Simulation summary

Calculations on a shorted capacitor of wurtzite GaN (0001) between Nb-ended NbN(111) electrodes (8 cation planes thick, rock-salt NbN strained to fit the film, single domain) with RPBE on r2SCAN+rVV10 geometries (remark: not checked against measurements; an interface reacted; a band edge is near the Fermi level in r2SCAN+rVV10, so carriers may spill into the film) yield an out-of-plane electric field in the film (negative if it opposes the polarization) of -2.8 MV/cm. Calculations on C on Al's site in zinc-blende AlAs (F-43m) (charge -1, no free-carrier scattering, 1e20 defects/cm³) with HSE06 (partly with r2SCAN force constants) + T-matrix and Boltzmann transport (remark: the same calculation in r2SCAN missed its lab check on dopants that give free carriers; the defect's scattering is probably a little low; from a small supercell, whose images affect the defect strongly; the force constants are rough) yield a reduction of the lattice thermal conductivity at 300 K of 59 % and an added thermal resistivity at 300 K of 14 m K/kW.